{"compound": "orthorhombic intermetallic CaAuSn", "space_group": "Imm2", "system": "(0 1 1) face", "method": "RPBE", "hydrogen adsorption energy calculated with the RPBE functional [eV]": -0.413, "CO adsorption energy (RPBE) [eV]": -0.48, "ΔE_H* − ΔE_CO* from RPBE [eV]": 0.06}
{"compound": "tetragonal CuIn3P2Te2", "space_group": "P-4m2", "method": "HSE06+D3", "ΔHf [eV atom⁻¹]": -0.30}
{"compound": "monoclinic manganese platinum zinc germanide (Mn4Pt10ZnGe)", "space_group": "P2/m", "method": "r²SCAN", "theoretical density [g/cc]": 16.14, "formation energy ΔEcp relative to the most competing phases [meV per atom]": 0, "cohesive energy per atom [eV atom⁻¹]": 5.29, "electronic density of states at the Fermi level N(EF) [per eV per atom]": 0.37}
{"compound": "rhombohedral zirconium aluminum carbide (ZrAl8C7)", "space_group": "R-3m", "method": "HSE06", "computed bandgap [eV]": 0.42}